First-principles data

According to r²SCAN+rVV10, glassy 36.1La2O3-31.3HfO2-23.1ZrO2-9.5SiO2 (mol%) (remark: a learned potential made the glass) has an average Z*(Hf) of 4.67 e, an average Z*(La) of 4.15 e, an average Z*(O) of -2.50 e, an average Z*(Si) of 3.32 e and an average Z*(Zr) of 4.88 e. According to r²SCAN+rVV10, glassy 80ZnO-20SiO2 (mol%) (remark: a learned potential made the glass) has an average Z*(O) of -1.92 e, an average Z*(Si) of 3.17 e and an average Z*(Zn) of 2.08 e. At the r²SCAN+rVV10 level, glassy 50.8Ta2O5-41.3ZrO2-7.9Al2O3 (mol%) (remark: a learned potential made the glass) shows an average Z*(Al) of 3.27 e, an average Z*(O) of -2.46 e, an average Z*(Ta) of 6.02 e and an average Z*(Zr) of 5.42 e. According to r²SCAN+rVV10, glassy Zr0.82La0.18O0.916N0.663 (remark: a learned potential made the glass) has an average Z*(La) of 4.37 e, an average Z*(N) of -3.42 e, an average Z*(O) of -2.79 e and an average Z*(Zr) of 4.91 e. At the r²SCAN+rVV10 level, glassy 53.8In2O3-46.2GeO2 (mol%) (remark: a learned potential made the glass) shows an average Z*(Ge) of 3.49 e, an average Z*(In) of 3.30 e and an average Z*(O) of -2.04 e. At the r²SCAN+rVV10 level, amorphous Ca40Al33Si27 oxide (remark: a learned potential made the glass) shows an average Z*(Al) of 2.59 e, an average Z*(Ca) of 2.35 e, an average Z*(O) of -1.82 e and an average Z*(Si) of 2.99 e. According to r²SCAN+rVV10, glassy 90SiO2-10SrO (mol%) (remark: a learned potential made the glass) has an average Z*(O) of -1.63 e, an average Z*(Si) of 3.18 e and an average Z*(Sr) of 2.38 e. At the r²SCAN+rVV10 level, glassy 43.9La2O3-56.1SiO2 (mol%) (remark: a learned potential made the glass) shows an average Z*(La) of 4.03 e, an average Z*(O) of -2.18 e and an average Z*(Si) of 3.16 e. At the r²SCAN+rVV10 level, glassy Hf0.73Si0.27O0.839N0.774 (remark: a learned potential made the glass) shows an average Z*(Hf) of 4.82 e, an average Z*(N) of -3.02 e, an average Z*(O) of -2.50 e and an average Z*(Si) of 3.41 e. According to r²SCAN+rVV10, glassy Ba20Ti20O60 (remark: a learned potential made the glass) has an average Z*(Ba) of 2.79 e, an average Z*(O) of -2.22 e and an average Z*(Ti) of 3.90 e. According to r²SCAN+rVV10, glassy 41.7Ta2O5-25Bi2O3-33.3TiO2 (mol%) (remark: a learned potential made the glass) has an average Z*(Bi) of 4.45 e, an average Z*(O) of -2.58 e, an average Z*(Ta) of 6.16 e and an average Z*(Ti) of 5.04 e. According to r²SCAN+rVV10, glassy Ge28Si24As8Se40 (remark: a learned potential made the glass) has an average Z*(As) of -0.93 e, an average Z*(Ge) of 1.15 e, an average Z*(Se) of -1.63 e and an average Z*(Si) of 1.74 e. At the r²SCAN+rVV10 level, glassy 94SiO2-6CaO (mol%) (remark: a learned potential made the glass) shows an average Z*(Ca) of 2.31 e, an average Z*(O) of -1.62 e and an average Z*(Si) of 3.20 e. According to r²SCAN+rVV10, amorphous Sn74In19Si7 oxide (remark: a learned potential made the glass) has an average Z*(In) of 3.39 e, an average Z*(O) of -2.05 e, an average Z*(Si) of 3.43 e and an average Z*(Sn) of 4.10 e. At the r²SCAN+rVV10 level, amorphous Al72Si28 oxide (remark: a learned potential made the glass) shows an average Z*(Al) of 2.75 e, an average Z*(O) of -1.76 e and an average Z*(Si) of 3.22 e. At the r²SCAN+rVV10 level, glassy Si0.89La0.11O0.514N0.954 (remark: a learned potential made the glass) shows an average Z*(La) of 4.03 e, an average Z*(N) of -2.38 e, an average Z*(O) of -2.04 e and an average Z*(Si) of 3.23 e. According to r²SCAN+rVV10, glassy Hf0.58La0.28Si0.08Ba0.06O1.447N0.236 (remark: a learned potential made the glass) has an average Z*(Ba) of 2.82 e, an average Z*(Hf) of 4.68 e, an average Z*(La) of 4.22 e, an average Z*(N) of -2.99 e, an average Z*(O) of -2.52 e and an average Z*(Si) of 3.33 e. At the r²SCAN+rVV10 level, glassy 29.1Ta2O5-39.7TiO2-27.8SiO2-3.3La2O3 (mol%) (remark: a learned potential made the glass) shows an average Z*(La) of 4.55 e, an average Z*(O) of -2.35 e, an average Z*(Si) of 3.96 e, an average Z*(Ta) of 6.06 e and an average Z*(Ti) of 4.76 e. According to r²SCAN+rVV10, glassy 54.9Al2O3-22.1Y2O3-23SrO (mol%) (remark: a learned potential made the glass) has an average Z*(Al) of 2.65 e, an average Z*(O) of -1.99 e, an average Z*(Sr) of 2.46 e and an average Z*(Y) of 3.56 e. At the r²SCAN+rVV10 level, glassy 9.2Na2O–10.9K2O–12.3BaO–8.1Al2O3–2.4SiO2–57.2P2O5 (mol%) (remark: a learned potential made the glass) shows an average Z*(Al) of 2.95 e, an average Z*(Ba) of 2.69 e, an average Z*(K) of 1.23 e, an average Z*(Na) of 1.12 e, an average Z*(O) of -1.50 e and an average Z*(P) of 3.35 e. According to r²SCAN+rVV10, glassy 85Al2O3-15Y2O3 (mol%) (remark: a learned potential made the glass) has an average Z*(Al) of 2.75 e, an average Z*(O) of -1.92 e and an average Z*(Y) of 3.62 e. According to r²SCAN+rVV10, glassy 63Nb2O5-37Ta2O5 (mol%) (remark: a learned potential made the glass) has an average Z*(Nb) of 6.17 e, an average Z*(O) of -2.49 e and an average Z*(Ta) of 6.34 e. At the r²SCAN+rVV10 level, amorphous Si56Mg38Al6 oxide (remark: a learned potential made the glass) shows an average Z*(Al) of 2.72 e, an average Z*(Mg) of 2.06 e, an average Z*(O) of -1.69 e and an average Z*(Si) of 3.11 e. At the r²SCAN+rVV10 level, amorphous Hf42Ti31Al15Zr12 oxide (remark: a learned potential made the glass) shows an average Z*(Al) of 3.13 e, an average Z*(Hf) of 5.11 e, an average Z*(O) of -2.45 e, an average Z*(Ti) of 4.81 e and an average Z*(Zr) of 5.22 e. According to r²SCAN+rVV10, glassy 50B2O3-32Y2O3-18Al2O3 (mol%) (remark: a learned potential made the glass) has an average Z*(Al) of 2.79 e, an average Z*(B) of 2.20 e, an average Z*(O) of -1.84 e and an average Z*(Y) of 3.67 e. According to r²SCAN+rVV10, amorphous Si61B28Al11 oxide (remark: a learned potential made the glass; the cells have voids) has an average Z*(Al) of 2.63 e, an average Z*(B) of 2.19 e, an average Z*(O) of -1.59 e and an average Z*(Si) of 3.21 e. According to r²SCAN+rVV10, amorphous Si81Mg19 oxynitride with 69% N (remark: a learned potential made the glass) has an average Z*(Mg) of 2.10 e, an average Z*(N) of -2.33 e, an average Z*(O) of -1.98 e and an average Z*(Si) of 3.19 e. At the r²SCAN+rVV10 level, glassy 38.8Al2O3-45HfO2-16.3Sc2O3 (mol%) (remark: a learned potential made the glass) shows an average Z*(Al) of 2.90 e, an average Z*(Hf) of 4.68 e, an average Z*(O) of -2.17 e and an average Z*(Sc) of 3.62 e. According to r²SCAN+rVV10, glassy 60HfO2-33SrO-7TiO2 (mol%) (remark: a learned potential made the glass) has an average Z*(Hf) of 4.66 e, an average Z*(O) of -2.36 e, an average Z*(Sr) of 2.59 e and an average Z*(Ti) of 4.10 e. At the r²SCAN+rVV10 level, glassy As22Ge21Se51S6 (remark: a learned potential made the glass) shows an average Z*(As) of 1.03 e, an average Z*(Ge) of 2.42 e, an average Z*(S) of -1.59 e and an average Z*(Se) of -1.25 e. At the r²SCAN+rVV10 level, glassy As23Ga23Ge21Se33 (remark: a learned potential made the glass) shows an average Z*(As) of -0.77 e, an average Z*(Ga) of 2.39 e, an average Z*(Ge) of 1.37 e and an average Z*(Se) of -2.08 e. According to r²SCAN+rVV10, glassy Hf0.77Si0.15Zr0.08O1.405N0.396 (remark: a learned potential made the glass) has an average Z*(Hf) of 4.84 e, an average Z*(N) of -3.00 e, an average Z*(O) of -2.45 e, an average Z*(Si) of 3.53 e and an average Z*(Zr) of 4.86 e.